Calculations on tetragonal AgCl2K [No. 123] with DFT (PBEsol) yield a density of 3.723 g cm⁻³, a mean nearest-neighbor separation of 2.883 Å, a unit cell dimension a of 4.105 Å, a c-axis length of 5.767 Å and an average distance from the K site to its 6 nearest neighbors of 2.896 Å. With MACE-MPA-0 (machine-learned potential), we obtain for cubic Nb3O8Ti [No. 215] (remark: without LO-TO splitting) a highest-frequency Γ mode without LO–TO splitting of 616 cm-1.